Computed values

DFT (r2SCAN) predicts that Ba3V4Ag3 [Pmma] has a density of 5.81 g cm⁻³, an energy above the convex hull of competing phases of 95 meV/atom, a cohesive energy (E_coh) of 3.41 eV/atom and a DOS at the Fermi level of 0.98 per eV per atom.

r2SCAN+rVV10 gives yttrium metaborate (YB3O6) [P-1] a density of 3.81 g cm⁻³, an energy above the convex hull of competing phases of 6 meV/atom and a cohesive energy (E_coh) of 7.05 eV/atom.

DFT (r2SCAN) predicts that Nb10V7Ge3 [C2/m] has a density of 7.86 g cm⁻³, a cohesive energy (E_coh) of 5.65 eV/atom and a DOS at the Fermi level of 1.033 per eV per atom.

DFT (r2SCAN) gives V2CoRuGeAs [P21/m] a density of 8.26 g cm⁻³, an energy above the convex hull of competing phases of 97 meV/atom, a cohesive energy (E_coh) of 4.88 eV/atom and a DOS at the Fermi level of 0.54 per eV per atom.

DFT (r2SCAN) gives CaMo4Au2 [R-3m] a density of 10.26 g cm⁻³, an energy above the convex hull of competing phases of 254 meV/atom, a cohesive energy (E_coh) of 4.57 eV/atom and a DOS at the Fermi level of 0.60 per eV per atom.

DFT (r2SCAN) gives Sr5C2Te [Pmm2] a density of 3.23 g cm⁻³, an energy above the convex hull of competing phases of 56 meV/atom, a cohesive energy (E_coh) of 3.84 eV/atom and a DOS at the Fermi level of 0.47 per eV per atom.

DFT (r2SCAN) gives Sr2Mo2O5 [Cmcm] a density of 6.10 g cm⁻³, an energy above the convex hull of competing phases of 42 meV/atom, a cohesive energy (E_coh) of 5.72 eV/atom and a DOS at the Fermi level of 0.38 per eV per atom.

r2SCAN+rVV10 gives BaIn2BiSb [R-3m] a density of 6.38 g cm⁻³, a cohesive energy (E_coh) of 3.16 eV/atom and a DOS at the Fermi level of 0.00 per eV per atom.

r2SCAN+U gives Ca3CuFe2O7 [Pmc21] a density of 4.34 g cm⁻³ and an energy above the convex hull of competing phases of 57 meV/atom.

r2SCAN+U predicts that HfTi3O5 [Cc] has a density of 6.53 g cm⁻³.

r2SCAN+rVV10 gives Pt3GeSe5 [P-1] a density of 9.46 g cm⁻³, an energy above the convex hull of competing phases of 79 meV/atom, a cohesive energy (E_coh) of 4.42 eV/atom and a DOS at the Fermi level of 0.11 per eV per atom.

r2SCAN+rVV10 predicts that InGe2As [I-42d] has a density of 5.41 g cm⁻³, an energy above the convex hull of competing phases of 226 meV/atom, a cohesive energy (E_coh) of 3.41 eV/atom and a DOS at the Fermi level of 0.00 per eV per atom.

DFT (r2SCAN) predicts that V3C2 [Cmcm] has a density of 6.06 g cm⁻³, an energy above the convex hull of competing phases of 27 meV/atom, a cohesive energy (E_coh) of 6.44 eV/atom and a DOS at the Fermi level of 0.45 per eV per atom.

DFT (r2SCAN) gives Sr2HfGeO6 [I4122] a density of 7.00 g cm⁻³, an energy above the convex hull of competing phases of 37 meV/atom and a cohesive energy (E_coh) of 6.13 eV/atom.

DFT (r2SCAN) gives calcium manganite (CaMnO3) [Cmcm] a density of 4.64 g cm⁻³, an energy above the convex hull of competing phases of 47 meV/atom and a cohesive energy (E_coh) of 5.35 eV/atom.

r2SCAN+rVV10 gives Ag4WTe4 [P1] a density of 8.57 g cm⁻³, an energy above the convex hull of competing phases of 178 meV/atom, a cohesive energy (E_coh) of 3.37 eV/atom and a DOS at the Fermi level of 0.16 per eV per atom.